HSE06 gives C on O's site with added H near the interface of amorphous SiO2 on amorphous InGaZnO4 (1.2 Å into the amorphous SiO2 from interface 1) (remark: one site in one model; includes a wider rearrangement of the stack; an unsure charge correction; its depth differs with its charge; the passivant doesn't stay bonded at the defect; not checked against measurements) a binding energy (positive if bound) relative to interstitial H 4.1 Å into the amorphous SiO2 (Fermi level at the VBM of amorphous InGaZnO4) of 0.06 eV.